Within rev-vdW-DF2 on r2SCAN+rVV10 geometries, Pt adatom on a free-standing GaSe monolayer containing a single top-layer Se vacancy (remark: not checked against measurements; the path crosses beside the opening) is found to have an E_b for penetration through the sheet, from the most stable site of 3.29 eV. one Ga atom on free-standing pristine monolayer 1T-PtSe2 was studied in rev-vdW-DF2 on r2SCAN+rVV10 geometries (remark: not checked against measurements), where its E_b for penetration through the sheet, from the most stable site equals 2.32 eV. Within HSE06+rVV10 on r2SCAN+rVV10 geometries, single Ca atom on free-standing monolayer 1H-MoS2 with a single Mo vacancy (remark: not checked against measurements; assumes that the spin changes freely; leaving the opening costs more) is found to have an E_b for penetration through the sheet, from the most stable site of 1.76 eV. V adatom on a free-standing InSe monolayer containing a single top-layer Se vacancy was studied in r2SCAN+rVV10 (remark: not checked against measurements; leaving the opening costs more), where its E_b for penetration through the sheet, from the most stable site equals 1.68 eV. Within rev-vdW-DF2 on r2SCAN+rVV10 geometries, one Al atom on a free-standing graphene monolayer with a divacancy and 4 substitutional O at its rim (remark: not checked against measurements) is found to have an E_b for penetration through the sheet, from the most stable site of 1.30 eV. one Ta atom on a free-standing pristine MoS2 monolayer with the trigonal prismatic 1H structure was studied in r2SCAN+rVV10 (remark: not checked against measurements; a lower state that displaces an atom of the sheet isn't counted), where its E_b for penetration through the sheet, from the most stable site equals 2.12 eV. Within HSE06+rVV10 on r2SCAN+rVV10 geometries, one Mn atom on substrate-free monolayer 1H-MoSe2 with a Mo-centred vacancy complex that includes all six Se neighbours, three from each face (remark: not checked against measurements; the empty opening is metastable; leaving the opening costs more; a lower state that displaces an atom of the sheet isn't counted) is found to have an E_b for penetration through the sheet, from the most stable site of 0.59 eV. Within r2SCAN+rVV10 on rev-vdW-DF2 geometries, single Re atom on free-standing monolayer 1H-TaS2 with a single Ta vacancy (remark: not checked against measurements; the top is a crossing of two electronic states; leaving the opening costs more; noisy, as this method makes the sheet falsely magnetic) is found to have an E_b for penetration through the sheet, from the most stable site of 6.02 eV. Within r2SCAN+rVV10, one Co adatom on free-standing graphene with a V2(H)4 divacancy, i.e. one H bonded to each of the 4 rim atoms (remark: not checked against measurements; assumes that the spin changes freely) is found to have an E_b for penetration through the sheet, from the most stable site of 1.26 eV. Within rev-vdW-DF2 on r2SCAN+rVV10 geometries, one Fe atom on free-standing monolayer GaS with one S vacancy in the upper face (remark: not checked against measurements; leaving the opening costs more) is found to have an E_b for penetration through the sheet, from the most stable site of 2.81 eV. Within rev-vdW-DF2 on r2SCAN+rVV10 geometries, one Ga atom on free-standing graphene with a trivacancy (remark: not checked against measurements; the path didn't fully converge; leaving the opening costs more) is found to have an E_b for penetration through the sheet, from the most stable site of 1.51 eV. single Zn atom on freestanding 1T-SnS2 monolayer with one S vacancy in the top S layer was studied in HSE06+rVV10 on r2SCAN+rVV10 geometries (remark: not checked against measurements; may not be converged; a lower state that displaces an atom of the sheet isn't counted), where its E_b for penetration through the sheet, from the most stable site equals 1.64 eV.